First-principles data

Compound, Space group, System, Functional, Remark, Result
OH-terminated amorphous Al2O3 (7.2 OH nm⁻²), -, "reaction Mo(CO)6 → Mo(CO)5* + CO at a full inhibitor layer of butyltrihydroxysilane (bound by Si(nBu)(OH)3 + OH* → SiC4H11O3* + H2O; 3.6 per nm²), less one molecule per cell,, 1.11 nm² cell", HSE06-D3(BJ)//r2SCAN+rVV10, not checked against measurements; one patch of a glass that a learned potential made; the slab has a lower form, "energy of the transition state with respect to the separated reactants 1.80 eV; ΔE‡ (from the adsorbed state) 2.57 eV; ΔE_r for forming the adsorbed products from the non-interacting reactants 1.75 eV; overall reaction energy, separated reactants to separated products 1.11 eV"
the gas-phase reaction Ga(dmp)3 → Ga(dmp)2 + dmp, -, dmp: 3-dimethylaminopropyl, a collision-limit estimate on r2SCAN-D4//PBE0-D3(BJ), not checked against measurements, "maximum possible log10 k∞ at 200 °C, k∞ in s⁻¹ -9.0; maximum possible log10 k∞ at 300 °C, k∞ in s⁻¹ -3.5; maximum possible log10 k∞ at 400 °C, k∞ in s⁻¹ 0.3"
Ge(100)-(2×1)-H phase with all dimers doubly occupied as H–Ge–Ge–H, -, "band of the antisymmetric deformation of CH3 bonded to C (mixed with the scissor of CH2 bonded to C and N; 5 modes per cell) at the reacting site after the step Ge-H* + Hf(NEtMe)4 → Ge-Hf(NEtMe)3* + HNEtMe, 1.3 nm² cell", r2SCAN+rVV10, the product may have lower forms, weight of the assigned motion in the band 76 %
the reaction NH2NH* → NH2* + NH* on Mo(110), -, -, r2SCAN+rVV10//rev-vdW-DF2, the same calculation in rev-vdW-DF2 missed its lab check, activation barrier relative to the adsorbed reactant 0.52 eV
NiAl (CsCl type) fault set up as an APB on (2 3 1) with shift vector 1/2[1 -1 1] and ending at a shift close to [0.35 -0.38 0.46], -, -, r²SCAN, not checked against measurements; it slid to another displacement vector as it relaxed, E_APB 0.783 J/m2
"hydroxylated α-cristobalite SiO2(101) (single silanols, 4.9 OH/nm²)", -, "I atom (bonded to Ti; one of 4 alike) of intact adsorbed TiI4, coverage 0.61 per nm²", HSE06 ΔSCF on r2SCAN+rVV10 geometries, not checked against measurements, core-level I 3d5/2 binding-energy shift (relative to I bonded to Ti in gaseous titanium tetraiodide) -1.04 eV
4H-SiC, P63mc, "Si antisite on the C site (Si_C), 4H polytype, charge +1, spin 1/2, on the quasi-cubic site of C, about C1 symmetry, nucleus: Si with 3 C at 1.85 to 1.88 Å and 1 Si at 2.20 Å, 2.2 Å from the atom with the most spin", DD-PBE0 on HSE06 geometries, -, net spin within the atom's Voronoi cell 0.076 electrons
"Cu/Cu(111), single adatom at an A-type step with alternating Cu and Co edge atoms", -, -, r2SCAN+rVV10, this method missed its lab check on barriers; the added element's arrangement is assumed, "migration barrier on the upper terrace, by hopping 0.071 eV; hop barrier for an adatom attached at the step's foot, moving along the step 0.355 eV; hopping barrier for interlayer transport down the step, measured from the upper-edge site 0.642 eV; additional step-edge barrier for hopping down, taken as descent saddle energy minus terrace saddle energy 0.501 eV; descent saddle-point energy for the exchange mechanism, relative to the upper-edge adsorption site 0.293 eV; additional step-edge barrier for exchange descent, taken as descent saddle energy minus terrace saddle energy 0.152 eV"
gas-phase reaction HfCpCl3 + cyclo[OSiH2OSiH2] → Hf(OSiH2OSiH2(cyclo[CHCHCHCHCH]))Cl3, -, second reactant: a molecular model of a siloxane ring of two Si; surface modeled: silica, ωB97M-V//ωB97X-D3(BJ), not checked against measurements, enthalpy of the singlet transition state relative to the separated reactants at 298 K 66.0 kJ/mol
indium gallium zinc oxide InGaZnO4, P2/m, "O-Al pair (O_i–Al_Ga), Ga and Zn ordered in rows, charge +1, spin 1/2, about Cs symmetry, nucleus: In with 6 O at 2.09 to 2.27 Å, 3.01 Å from the atom with the most spin, mean of 2 alike", HSE06, -, ¹¹⁵In nuclear quadrupole coupling constant 187 MHz; quadrupolar asymmetry parameter η_Q 0.69; net spin within the atom's Voronoi cell 0.004 electrons; s-projected spin magnetization within the atom's PAW sphere -0.003 electrons; d-orbital spin population in the atom's PAW sphere 0.007 electrons
Ni3Al, Pm-3m, "O trapped at a vacancy of Ni, O next to 4 Ni", PBEsol on rescaled r2SCAN geometries, "not checked against measurements; run without spin, though r2SCAN would give the crystal moments", "vacancy trapping energy of interstitial oxygen neglecting zero-point energy (positive when trapping is favorable) 1.35 eV; E_b(O–vacancy) for interstitial O (positive = bound, incl. r²SCAN ZPE) 1.37 eV"
the product complex of the gas-phase ligand exchange InF3 + Al(CH3)3 → In(CH3)F2 + Al(CH3)2F, -, singlet, ωB97X-D3(BJ), -, r_Al–F (bond formed during the reaction) 1.82 Å; Mayer bond order for the aluminum–fluorine bond established in the course of the reaction 0.63
RhAl(110)/α-quartz SiO2(0001) CSL heterointerface (O-terminated SiO2) with interstitial C, -, "most stable site, one solute atom per 1.25 nm², matched at 10:6 surface cells, rotated by 0°, SiO2 strained by 0.9% and -1.1%", r²SCAN, "an idealized interface, with no sites tried inside the SiO2; the partner has distorted", nearest Rh neighbour distance from the C solute 1.79 Å; C solute charge from Bader analysis -0.44 e; V_Voronoi of the C solute 13.8 Å^3
an uncharged 180° domain wall in an SnS-type monolayer of SnTe, -, "at +4% strain along the armchair axis with the other axis held, started on a row with an upper metal, two walls per 6 cells", r2SCAN+rVV10, "not checked against measurements; the wall may be at a saddle, and functionals differ widely", domain-wall energy per unit length (negative when stripes are favoured) 42.69 meV/Å; max. polar off-centering between DWs divided by the monodomain value 0.74
splitting of surface-bound BOC(CH3)(CHC(CH3)(O)) into surface-bound acac and one B adatom on the (111) face of Ir, -, acac: acetylacetonate, RPBE//rev-vdW-DF2, not checked against measurements, reaction energy for separately adsorbed reactants and products 0.99 eV
ethanoic acid adsorbed on the clean (110) face of RuAl, -, "coverage 1.00 per nm², intact", vdW-DF2, the same calculation in r2SCAN+rVV10 missed its lab check, ΔE_ads (negative means binding) -0.31 eV
Si, -, "interstitial Ge atom (Ge_i), net spin 1 μB at charge +1 and 0 μB at charge 0, in a metastable form at charge 0", HSE06, one charge is never the lowest (negative U), (0/+1) charge transition level above the VBM 0.86 eV; (0/+1) charge transition level below the CBM 0.28 eV
amorphous GaZnO_x (Ga/Zn = 5/1), -, "13 O atoms (those within 4 Å of the defect) at an O vacancy holding one H (charge +1; as H on metal; the missing O was bonded to 3 Ga; nearest metals Ga at 1.8 Å, Ga at 2.2 Å, Ga at 2.4 Å, Ga at 3.3 Å and Ga at 3.5 Å)", r²SCAN, "not checked against measurements; a learned potential made the glass; without the cell's charged background, about 0.2 eV higher per unit of positive charge", average initial-state O 1s core-level binding energy shift relative to the same atoms in the defect-free structure 0.18 eV
the reaction RuO3* → RuO2* + O* on Ru(10-11), -, -, harmonic transition-state theory on optB88-vdW//rev-vdW-DF2, the same calculation in rev-vdW-DF2 missed its lab check on barriers, "log10 of the forward rate constant in s⁻¹ at 200 °C 12.2; log10 of the forward rate constant in s⁻¹ at 300 °C 12.4; log10 of the forward rate constant in s⁻¹ at 400 °C 12.5; log10 of the site-normalized backward rate constant in s⁻¹ at unit coverages, 300 °C 1.1; base-10 logarithm of the reactive sticking coefficient at 300 °C 0.0"
K-Zn-Bi compound K6ZnBi5, Pmmn, "r2SCAN structure, axes a < c < b", HSE06 + Boltzmann transport with a constant mean free path, "the same calculation in r2SCAN missed its lab check; without dispersion, so weakly bound layers or chains may lie too far apart; its Fermi surface is small, so slight doping could change this greatly; the mean Hall coefficient's sign depends on the scattering that is assumed; so anisotropic that a polycrystal's value can lie far from the mean; numerically unsure, as it hardly conducts in one direction", "ordinary R_H at 295 K (H ∥ a, low-field limit, negative if electron-like) -196 ×10⁻¹⁰ m³/C; ordinary Hall coefficient R_0 at 295 K in a weak field parallel to b (negative for electron-like carriers) 46.0 ×10⁻¹⁰ m³/C; initial slope dρ_H/dB of the ordinary Hall resistivity at 295 K for B ∥ c (negative if electron-like) 14.9 ×10⁻¹⁰ m³/C; directionally averaged low-field Hall coefficient R_0 at T = 295 K -45.0 ×10⁻¹⁰ m³/C"
"In-Ga-Zn oxide (amorphous, 3:1:1 metal atomic ratio)", -, "O atom (neighbours Ga at 1.94 Å (which has 5 O), Zn at 1.99 Å (4 O), Zn at 2.11 Å (5 O), In at 2.13 Å (4 O); 3.24 Å from the defect) at an O vacancy (charge +1; the missing O was bonded to 3 In; nearest metals In at 1.9 Å, In at 2.1 Å, In at 2.7 Å, Zn at 3.2 Å and In at 3.6 Å)", HSE06 on r2SCAN geometries, a learned potential made the glass; this form is never the stable one in HSE06, s-projected atomic spin population (PAW sphere) 0.004 electrons; p component of the local spin magnetization in the PAW sphere 0.070 electrons
CH3N(CH)CH3(ads) → N(CH3)2(ads) + CH(ads) on Al3Ti(110) with Al termination, -, -, rev-vdW-DF2, this method missed its lab check, activation barrier relative to the adsorbed reactant 0.58 eV
"In-Ga-Zn oxide (amorphous, 4:1:1 metal atomic ratio)", -, "O atom (bonded to 3 In and 1 Ga at 1.84 to 2.46 Å), defect-free, quenched sample 2", r²SCAN, such values missed their lab check; a learned potential made the glass, ¹⁷O quadrupole coupling constant (C_Q) 1.72 MHz; η_Q 0.74
clean (100)-oriented MgO surface, -, "C atom (bonded to 3 H and Ga; one of 3 alike) of intact adsorbed GaMe3, coverage 0.71 per nm²", r2SCAN ΔSCF on r2SCAN+rVV10 geometries, not checked against measurements, ΔBE(C 1s) vs. C bonded to 3 H and Ga in GaMe3(g) -1.49 eV; initial-state part of the C 1s shift (relative to C bonded to 3 H and Ga in gaseous GaMe3) -0.45 eV; final-state (screening) part of the C 1s shift (relative to C bonded to 3 H and Ga in gaseous GaMe3) -1.04 eV